Q: What does HISS give for Feᵢ in α-Al₂O₃ (R3̄c, no. 167) (spin magnetic moments of 2 and 3 μB in charge states +2 and +1, respectively, metastable in charge state +2) (remark: a lower electronic state was found)?
A: The total mass-weighted distortion ΔQ (+2/+1) is 1.31 amu^½ Å and the largest atomic displacement between the +2 and +1 charge states is 0.14 Å.